Simulation summary

We ran LDA on Pb₂HfZrO₆ (P4/mmm) (remark: doubtful) and found that its hole mass (harmonic mean over directions) is 0.444 m_e.